| compound | space group | method | remark | result |
|---|---|---|---|---|
| orthorhombic Mg₃Pt₃Ge₂Sb | Imm2, No. 44 | r2SCAN, for the best-conducting or the mean polarisation | - | Epl of the lowest plasmon mode (best-conducting or average polarization) 16.07 eV |
| tetragonal CsPt₄Ge₃ | P4/mmm, No. 123 | r2SCAN+rVV10 | - | calculated energy gap 0.00 eV |
| hexagonal TlGa₂S₂ | P6̄m2, No. 187 | r2SCAN+rVV10 | - | width of the energy window where the principal components of Re ε differ in sign 0.00 eV; chroma C* 15; L* 54; color coordinate a* -1; b* component in CIE L*a*b* color space 15; smallest eigenvalue of the plasma frequency tensor 2.29 eV |
| trigonal Li₃IrAl₂ | P3̄m1, No. 164 | linear response in PBEsol | - | electron-phonon coupling parameter λel-ph 0.53 |
| ZrRu2Zn | Fm-3m | r2SCAN+rVV10 | - | average volume per atom 15.1 Å3/atom |
| Cs3Pb2F7 | Pc | r2SCAN meta-GGA | without LO-TO splitting | highest optical phonon frequency at Γ 410 cm⁻¹ |
| orthorhombic calcium tantalum oxynitride (CaTaO₂N) | P2₁2₁2₁, No. 19 | r2SCAN+rVV10 | - | average volume per atom 12.2 Å3/atom |
| hexagonal ScPdIn | P6̄2m, No. 189 | r2SCAN meta-GGA | - | ρ_calc 7.63 g/cm³; formation energy with respect to competing phases -11 meV per atom; E_coh 4.32 eV per atom; total DOS at the Fermi energy 0.68 per eV per atom |